DFT results

1. SnIrO4 (P2/m): r2SCAN+rVV10 density 9.20 g/cm³, energy above competing phases 31 meV/atom, cohesive energy 5.18 eV/atom, states at Fermi level 0.20 per eV per atom
2. Ru2Ag3As5 (I4/mmm): r2SCAN+rVV10 density 8.58 g/cm³, energy above competing phases 319 meV/atom, cohesive energy 3.78 eV/atom, states at Fermi level 0.33 per eV per atom
3. Al2SnAs2 (R3m): r2SCAN+rVV10 density 4.41 g/cm³, energy above competing phases 74 meV/atom, cohesive energy 3.83 eV/atom, states at Fermi level 0.10 per eV per atom
4. Hf2O3Se (P-1): r2SCAN+rVV10 density 9.19 g/cm³, energy above competing phases 76 meV/atom, cohesive energy 7.31 eV/atom